First-principles data

Mg45Nd12Sc in R-3m by r2SCAN -> volume per atom 25.9 Å^3/atom
CrO6TeY in P-31c by r2SCAN -> formation energy -2.35 eV/atom
Bi3SbS6 in Pmc21 by r2SCAN+rVV10 -> calculated bandgap 1.50 eV
HfNa2NbO12PSi2 in Cc by r2SCAN -> volume per atom 13.5 Å^3/atom
Al2Cd2Hf8N5 in P3m1 by PBEsol, for its lowest face -> surface energy γ 0.85 J/m², WF 4.44 eV
As7AtNd8O32 in P1 by r2SCAN -> volume per atom 13.5 Å^3/atom
Cs2ZnGeS4 in C2, start: r²SCAN by G0W0 from r2SCAN -> G0W0-corrected r2SCAN minimum direct band gap 5.03 eV, G₀W₀/r²SCAN gap difference E_g(direct) − E_g(fundamental) 0.08 eV
Sb2TeSe2 in R-3m by G0W0 with spin-orbit coupling -> calculated bandgap 0.45 eV
Co3Ge6IrTe2 in P1 by r2SCAN -> formation energy -0.08 eV/atom
ScGaO3 in C2/m by HSE06 with spin-orbit coupling where it matters -> conduction-band effective mass 0.45 mₑ
Al4Mg3O9 in P-1 by HSE06 -> volume per atom 9.4 Å^3/atom
O40PdSn4Ti15 in P-1 by r2SCANh -> calculated bandgap 2.43 eV